Computed values

According to r2SCAN, ZrIrP (P-62m) has a net magnetic moment of 0.0 μB/atom.
At the HSE06 level, Mg3HgSe4 (No. 215) shows a theoretical least direct gap of 2.33 eV.
At the PBE level, CsLuCl4 (No. 13) shows a net magnetic moment of 0.0 μB/atom.
At the r2SCAN+rVV10 level, NaCaVO4 (No. 63) shows a bulk modulus of 83 GPa.
At the r2SCAN level, KBa2Nb3O10 (No. 119) shows a density of 4.94 g/cm³, an energy above competing phases of 28 meV/atom and a cohesive energy of 6.32 eV/atom.
According to r2SCAN, CaAu2Zn (No. 63) has a density of 10.51 g/cm³, an energy above competing phases of -1 meV/atom, a cohesive energy of 3.23 eV/atom and a states at Fermi level of 0.36 per eV per atom.
At the HSE06 level, RbBa2LaTe4 (No. 11) shows a theoretical band gap of 1.4 eV.
At the r2SCAN+rVV10 level, Mn5O8 (No. 12) shows a net magnetic moment of 0.0 μB/atom.
At the PBE level, alpha-B (No. 166) shows a shear modulus of 200.5 GPa and a Young's modulus of 457 GPa. As measured, B (phase not stated) has a shear modulus of 201 GPa (ceramic, ultrasonic velocity). As measured, B (rhombohedral, R-3m) has a Young's modulus of 400 GPa.
At the PBE level, CaY2SnO6 (No. 1) shows a density of 4.91 g/cm³, an energy above competing phases of -5 meV/atom and a cohesive energy of 6.13 eV/atom.
According to r2SCAN+U, CuMnFeO4 (No. 74) has a formation energy of -1.5 eV/atom.
At the PBE level, TiMn6Ge6 (Immm) shows a density of 7.44 g/cm³, an energy above competing phases of 17 meV/atom, a cohesive energy of 4.15 eV/atom and a states at Fermi level of 0.45 per eV per atom.